First-principles data

formula & space group & system & method & result \\
\hline
Tl$_3$BSe$_3$ & No. 11 & - & DFT (r2SCAN) & theoretical bandgap energy 1.31 eV \\
TaNb4Sb4 & I4/m & (110) surface & RPBE & E$_{ads}$(O) from RPBE -0.52 eV \\
CuAg$_2$SbSe$_4$ & No. 82 & - & hybrid DFT (HSE06) & theoretical bandgap energy 0.28 eV \\
BaSeO$_3$ (barium selenite) & No. 11 & (110) slab & DFT (r2SCAN) & surface energy 0.32 J m⁻² \\
Sn$_8$Ga$_7$Pt$_8$Re & No. 216 & no spin & DFT (r2SCAN) & theoretical bandgap energy 0.00 eV \\
Ge$_2$Se & No. 63 & - & r²SCAN+D4 & formation enthalpy -0.12 eV per atom \\
scheelite-type barium tungstate & - & - & G0W0 with spin-orbit coupling & theoretical bandgap energy 7.28 eV \\
Zr5Sn3 & P63/mcm & - & DFT (r2SCAN) & bulk modulus 111 GPa \\